Calculations on Li15IrNb2O15 (space group C2/m) with DFT (r2SCAN) (remark: the magnetic order is undecided) yield a magnetization M of 0.06 μB per atom. With DFT (r2SCAN), we obtain for Ti10Mo7Al47 (space group Pmmm) a magnetization M of 0.00 μB per atom. With hybrid DFT (HSE06), we obtain for RbLiO2 (space group C2/m) a calculated minimum direct band gap of 4.46 eV and a calculated SOC-corrected band gap of 4.46 eV. With DFT (r2SCAN), we obtain for Zn7MnV16O48 (space group C2/m) a shear modulus μ of 38 GPa and a Young's modulus E of 94 GPa.